Computed values

formula, symmetry, system, method, remark, a_iso(²⁷Al) [MHz], axial part b of the aluminum-27 hyperfine interaction (A∥ = A_iso + 2b) [MHz]
alpha-Al2O3, R-3c, "N on O's site next to N on O's site, charge +1, spin 1/2, about C1 symmetry, nucleus: Al with 5 O at 1.84 to 1.99 Å and 1 N at 1.93 Å, 1.93 Å from the atom with the most spin", DD-PBE0 on HSE06 geometries, the isotropic part lacks core polarization, -14.3, 1.47
w-aluminum nitride, -, "vacancy-O pair (VN–ON), charge +1, spin 1/2, about Cs symmetry, nucleus: Al with 2 N at 1.88 Å and 1 O at 1.99 Å, with the most spin", HSE06, the isotropic part lacks core polarization, 410, 20.5
silicon-I, -, "B-Al pair (BSi–AlSi), charge -1, spin 1/2, about C3v symmetry, nucleus: Al with 1 B at 2.28 Å and 3 Si at 2.46 Å, part of the defect, 2.28 Å from the atom with the most spin", r²SCAN on HSE06 geometries, probably depends on the cell's size; the isotropic part lacks core polarization, 23.1, 13.4
HZO (HfZrO₄), Pc, "substitutional Al impurity at the Hf site (AlHf), polar orthorhombic phase, Hf and Zr in alternate (001) planes, charge 0, spin 1/2, about C1 symmetry, nucleus: Al with 6 O at 1.90 to 2.00 Å, part of the defect, 1.97 Å from the atom with the most spin", PBEsol on HSE06 geometries, "a lower, rearranged state exists; the isotropic part lacks core polarization", -22.2, 0.68
beta-silicon nitride, -, "substitutional Al impurity at the Si site (AlSi), charge 0, spin 1/2, about Cs symmetry, nucleus: Al with 4 N at 1.81 to 1.91 Å, part of the defect, 1.91 Å from the atom with the most spin", r²SCAN on HSE06 geometries, the isotropic part lacks core polarization, -18.1, 0.33